Simulation summary

We ran HSE06+D3(BJ) on Bi1 P2 Sb1 Te6 in Cm (-3% biaxial strain parallel to (100)) and found that its calculated minimum direct band gap is 0.573 eV.
When LuNbSe4 in C2/c (+1% biaxial strain in the (001) plane) is calculated with r²SCAN (remark: doubtful: the gap is so narrow that the bands may be crossed or inverted), the calculated minimum direct band gap is 0.411 eV.
When Li2CdSiS2Se2 in Cc (+0.75% biaxial strain in the (001) plane) is calculated with r²SCAN, the calculated minimum direct band gap is 2.411 eV.
We ran HSE on Ge2N2O in Cmc21 (-0.75% uniaxial strain along [100]) and found that its calculated minimum direct band gap is 4.671 eV, its strain-induced change in total energy is 0.523 meV atom⁻¹ and its uniaxial stress (tension positive) is -1.339 GPa.